According to r2SCAN+rVV10, BaCrS2 [P4/nmm] has a density of 4.39 g/cm³, an energy above competing phases of 5 meV/atom, a cohesive energy of 4.70 eV/atom and a states at Fermi level of 0.08 per eV per atom.
At the r2SCAN level, Ra2Fe2OS2F2 [I4/mmm] shows a density of 6.61 g/cm³, an energy above competing phases of 67 meV/atom and a cohesive energy of 4.81 eV/atom.
According to r2SCAN, KPbO₂F [P4/mbm] has a density of 6.31 g/cm³, an energy above competing phases of 114 meV/atom and a cohesive energy of 3.68 eV/atom.
According to r2SCAN, MoReN [P6̄m2] has a density of 14.07 g/cm³, a cohesive energy of 6.26 eV/atom and a states at Fermi level of 0.30 per eV per atom.
At the PBE level, SrAs [P6̄2m] shows a density of 4.31 g/cm³, an energy above competing phases of -28 meV/atom, a cohesive energy of 3.38 eV/atom and a states at Fermi level of 0.02 per eV per atom.
At the r2SCAN+U level, NaV₂Br₆ [Fdd2] shows a density of 3.90 g/cm³.
At the r2SCAN level, Ti₅Ir₃C [P6₃/mcm] shows a density of 10.65 g/cm³, an energy above competing phases of 113 meV/atom, a cohesive energy of 6.63 eV/atom and a states at Fermi level of 0.95 per eV per atom.
According to r2SCAN+U, Cs₂Co₂O₅ [Aea2] has a density of 3.99 g/cm³.
At the r2SCAN+U level, Pb₂TiVO₆ [P4mm] shows a density of 7.51 g/cm³ and an energy above competing phases of 8 meV/atom.
According to PBE, vacancy-ordered double perovskite Rb2PbCl6 [Fm-3m] has a density of 3.33 g/cm³, an energy above competing phases of -8 meV/atom and a cohesive energy of 2.80 eV/atom.
According to r2SCAN, NaSb₃O₈ [I222] has a density of 6.08 g/cm³, an energy above competing phases of 112 meV/atom and a cohesive energy of 4.11 eV/atom.
According to r2SCAN+rVV10, K2Bi2SnSe6 [P-31m] has a density of 5.35 g/cm³, an energy above competing phases of 37 meV/atom and a cohesive energy of 3.18 eV/atom.
According to r2SCAN, Y₃Pd₄Ga₇ [Immm] has a density of 7.78 g/cm³, an energy above competing phases of 30 meV/atom, a cohesive energy of 4.27 eV/atom and a states at Fermi level of 0.43 per eV per atom.
According to r2SCAN, Ta₃Co₂ [P4/mbm] has a density of 14.66 g/cm³, an energy above competing phases of 178 meV/atom, a cohesive energy of 6.68 eV/atom and a states at Fermi level of 0.85 per eV per atom.
At the r2SCAN level, ordered Ga₀.₅Al₀.₅F₂ [Cmcm] shows a density of 3.29 g/cm³ and a cohesive energy of 4.73 eV/atom.
At the r2SCAN level, CsAlTiO₄ [Imm2] shows a density of 3.50 g/cm³, an energy above competing phases of 13 meV/atom and a cohesive energy of 5.96 eV/atom.